First-principles data

Ti3IrN (Imma), (121) surface; DFT-PBEsol; E_surf 2.40 J m-2
monoclinic TlFeSe₂ (C2/m), (101̄) facet; DFT-r2SCAN; E_surf 0.14 J m-2
orthorhombic AgGaTeSe (I2₁2₁2₁), (102) facet; r²SCAN+rVV10; E_surf 0.44 J m-2
tetragonal GaSiO₃ (I4₁/a), (110) facet; DFT-r2SCAN; E_surf 0.83 J m-2